Calculated properties

[LDA] MgZn7S7Se in P3m1, point defect V_Zn⁰ (site 2 of 7), 48-atom cell, from the pure elements (remark: doubtful: it includes the strain energy of another functional's geometry): E_form = 4.1 eV
[r2SCAN] GeSiO4 in P-421m, neutral O interstitial, 24-atom cell, from the pure elements: E_form = 4.6 eV